## rutile-phase SnO₂(110), bare, recoil ejection of O from the surface, kick 50° from the outward normal at a random open azimuth to the O atom, which has 2 O-Sn bonds to the surface and is outermost, 1.29 nm² cell at 0 K, one trajectory after a recoil of 7.515 eV
r²SCAN molecular dynamics results
instantaneous restoring force experienced by O at time 9.06 fs: 2.87 eV/Å
instantaneous restoring force experienced by O at time 20.76 fs: 1.71 eV/Å
instantaneous restoring force experienced by O at time 39.56 fs: 0.42 eV/Å
instantaneous restoring force experienced by O at time 63.69 fs: 0.20 eV/Å
instantaneous restoring force experienced by O at time 93.25 fs: 0.09 eV/Å